Pd2AgGa2 (space group P-3m1)
functional: DFT-HSE06
computed electronic band gap: 0.00 eV